DFT-HSE06 predicts that Hf on Al's site next to Si on Al's site in wurtzite AlN in P63mc (charge -1, spin 1/2, about Cs symmetry, nucleus: N with 1 Si at 1.87 Å and 3 Al at 1.90 to 1.92 Å, 3.95 Å from the atom with the most spin, mean of 2 alike) has a ¹⁴N Fermi contact hyperfine constant of 12.1 MHz, an axial part b of the ¹⁴N hyperfine interaction (A∥ = a_iso + 2b) of 1.10 MHz, a CQ(¹⁴N) of 1.02 MHz, an electric field gradient asymmetry parameter of 0.30, an integrated spin magnetization in the atom's Voronoi volume of 0.024 electrons and a l = 0 projected spin population in the atom's PAW sphere of 0.004 electrons.